[TM] TiMoSe4 (space group Cm), neutral Se-on-Mo antisite, 36-atom cell, from the pure elements (remark: doubtful: it includes the strain energy of another functional's geometry): formation energy E_f = 2.6 eV
[DFT (PBEsol)] CoPt2Ni2 (space group R3m) (remark: without LO-TO splitting): highest optical phonon frequency at Γ = 287 1/cm
[hybrid DFT (HSE06)] Ba2NbSnO6 (space group Fm-3m, No. 225): mean density of states in a window of roughly ±0.4 eV centred on EF = 0.142 states/eV per atom
[DFT (r2SCAN)] In3AlAs2Sb2 (space group Pmm2, No. 25), tin atom occupying an arsenic lattice site (next to 4 In), 1-in-8 replacement: substitution energy E_sub = 1.4 eV
[DFT (PBEsol)] Cs2SeF2Cl4 (space group I4/mmm, No. 139): calculated largest spacing between adjacent energy levels near the Fermi level = 2.603 eV, calculated gap between the highest occupied and lowest unoccupied levels = 2.603 eV
[DFT (PBEsol)] YIr2GaSi (space group P4/nmm, No. 129), (100) facet, 10.2 Å slab: electron work function = 4.2 eV
[DFT (r2SCAN)] CaMo2O4 (space group Imma, No. 74), vanadium atom occupying a molybdenum lattice site, 1-in-8 replacement: substitution energy E_sub = -2.1 eV
[DFT (r2SCAN)] gold(II) sulfate (space group I-4, No. 82) (remark: doubtful: the average over energy may be far from the value at the Fermi level itself, and can even change the other way): mean density of states in a window of roughly ±0.4 eV centred on EF = 0.420 states/eV per atom
[r²SCAN+SOC] Zr2Ti3Ge4 (space group P2_1/c, No. 14), (100) facet, 13.0 Å slab (remark: doubtful: it includes the strain energy of another functional's geometry): surface energy γ = 1.7 J m-2
[vdW-DF-C09] Pt6Cu3NiAl6 (space group I4mm, No. 107): mean density of states in a window of roughly ±0.4 eV centred on EF = 0.380 states/eV per atom
[r²SCAN+SOC] LaPtSn2 (space group P21/m), Zr substituting for La (15-fold site), 1 in 8 (remark: doubtful: it includes the strain energy of another functional's geometry): substitution energy E_sub = 1.8 eV
[rev-vdW-DF2] Ta3W2 (space group I4/mmm): mean density of states in a window of roughly ±0.4 eV centred on EF = 0.916 states/eV per atom